Calculated properties

Crystal & Space group & Case & Theory & Result \\
\hline
YAgIn & P-6m2 & - & r²SCAN & magnitude of CQ(In) 289 MHz; frequency of the uppermost In NQR line 48.1 MHz \\
Hf5Al3C & P6_3/mcm & - & r²SCAN & plasma frequency 3.22 eV; square root of the mean-square Fermi velocity 3.33 ×10⁵ m/s; figure of merit ρ0λ 16.9 ×10⁻¹⁶ Ω m²; smallest principal plasma frequency 2.29 eV; ħω_p (max) 4.55 eV; product of bulk resistivity and mean free path (ρ0λ) along the optimal axis 8.93 ×10⁻¹⁶ Ω m² \\
Ca2Mg5P3N2 & I4/mmm & - & r²SCAN & plasma frequency 2.07 eV; square root of the mean-square Fermi velocity 2.85 ×10⁵ m/s; figure of merit ρ0λ 34.0 ×10⁻¹⁶ Ω m²; smallest principal plasma frequency 1.39 eV; ħω_p (max) 2.33 eV; product of bulk resistivity and mean free path (ρ0λ) along the optimal axis 27.0 ×10⁻¹⁶ Ω m² \\
Y2WO6 & P2/c & - & r2SCAN + spin-orbit coupling & valence-band spin splitting Δv 0.00 meV; linear-in-k valence-band spin-splitting parameter 0.00 eV Å; spin splitting ΔCB 0.00 meV; spin-splitting strength α in the conduction band 0.00 eV Å \\
IrPtCuGa & F-43m & - & r²SCAN & enthalpy of formation -0.33 eV atom⁻¹ \\
C8H7NO6 & P2_1/m & - & HSE & calculated minimum direct band gap 4.29 eV; calculated Eg^SOC 4.23 eV \\
Ba2Ca2Mg & I4/mmm & - & r²SCAN & enthalpy of formation -0.01 eV atom⁻¹ \\
YMgNi2 & Amm2 & - & r²SCAN & enthalpy of formation -0.24 eV atom⁻¹ \\
ordered Na1.5Li0.5PuO3 & C2/m & - & r²SCAN & effective mass of electrons 9.80 m0 \\
BaIr2GaB & I4mm & - & r²SCAN & Im ε_inter at ħω = 0.5 eV 6.7; Im ε_inter at ħω = 0.75 eV 8.3; Im ε_inter at ħω = 1 eV 13; Im ε_inter at ħω = 1.25 eV 23; Im ε_inter at ħω = 1.5 eV 25; Im ε_inter at ħω = 2 eV 13 \\
TiPt12In3 & P4/mmm & - & r²SCAN & EFG Vzz (Ti) -0.32 ×10²¹ V/m²; ηQ(Ti) 0.00; magnitude of CQ(Ti) 1.91 MHz; frequency of the uppermost Ti NQR line 0.410 MHz \\
Cu2GaF6 & Pnnm & - & r²SCAN & shear modulus 18.5 GPa; elastic modulus 49.1 GPa; transverse contraction ratio 0.33; ρ_calc 4.55 g/cm³; bulk modulus (K) 39.5 GPa; universal elastic anisotropy (AU) 1.4 \\
Rb2K2RuO4 & C2/m & - & r²SCAN & average spin moment ms per Ru site including the moments it induces 2 μB \\
RaSn2O2(OH)2 & P21/m & 119Sn Mössbauer spectrum & r2SCAN+rVV10 & average isomer shift relative to CaSnO3 or SnO2 2.27 mm/s \\
Sr3RhCmO6 & R-3c & - & r²SCAN & effective mass of electrons 5.60 m0 \\
ZrSn2 & P6222 & - & r²SCAN & unscreened Drude plasma frequency ħω_p 4.37 eV; lowest bare plasma energy over all polarisations 4.11 eV; lowest plasmon excitation energy 15.35 eV; absorptance averaged over the solar spectrum in the opaque limit 42 %; VLT (10 nm film) 18 %; hyperbolic bandwidth 0.00 eV \\
Mg2RhIn2 & Ibam & - & r²SCAN & plasma frequency 4.91 eV; square root of the mean-square Fermi velocity 6.34 ×10⁵ m/s; figure of merit ρ0λ 14.0 ×10⁻¹⁶ Ω m²; smallest principal plasma frequency 3.77 eV; ħω_p (max) 6.20 eV; product of bulk resistivity and mean free path (ρ0λ) along the optimal axis 9.58 ×10⁻¹⁶ Ω m² \\
Rb4Nb2OS10 & Pca2_1 & - & r2SCAN+rVV10 & enthalpy of formation -1.24 eV atom⁻¹ \\
CaSnSe2F & P4/nmm & - & r2SCAN+rVV10 & electron occupation of the 5s subshell per tin atom 1.5; occupied Sn 5s band center relative to the Fermi level -6.94 eV; electron occupation of the 5p subshell per tin atom 1.6; occupied Sn 5p band center relative to the Fermi level -3.45 eV; electron occupation of the 4p subshell per selenium atom 4.7; occupied Se 4p band center relative to the Fermi level -2.56 eV \\
Sr3LaTe4 & Cmmm & - & r2SCAN+rVV10 & unscreened Drude plasma frequency ħω_p 2.79 eV; lowest bare plasma energy over all polarisations 2.65 eV; lowest plasmon excitation energy 1.08 eV; interband transition threshold 0.75 eV; width Δ(ħω) of the transparency band above the plasmon 0.00 eV; absorptance averaged over the solar spectrum in the opaque limit 77 % \\
SrCuAl & C2/m & - & r²SCAN & 11 component of the elastic stiffness tensor in Voigt notation 56.5 GPa; 12 component of the elastic stiffness tensor in Voigt notation 26.7 GPa; 13 component of the elastic stiffness tensor in Voigt notation 19.6 GPa; 22 component of the elastic stiffness tensor in Voigt notation 112 GPa; 23 component of the elastic stiffness tensor in Voigt notation 12.8 GPa; 33 component of the elastic stiffness tensor in Voigt notation 55.4 GPa \\
Sr2MnAlO6 & Fm-3m & - & r2SCAN+U & mean Bader charge on strontium atoms 1.62 e; mean Bader charge on manganese atoms 2.03 e; mean Bader charge on aluminum atoms 2.60 e; mean Bader charge on oxygen atoms -1.31 e \\
MgMnSiO5 & P-1 & - & HSE & size of the largest magnetic moment inside any manganese atomic sphere 2.54 μB \\
Ca2Cu3P4 & Ibam & - & r²SCAN & volume-normalized absorption cross section of a small nanosphere in water (400–700 nm) 10 μm²/μm³; volume-normalized absorption cross section of a small nanosphere in water (700–1350 nm) 9.0 μm²/μm³ \\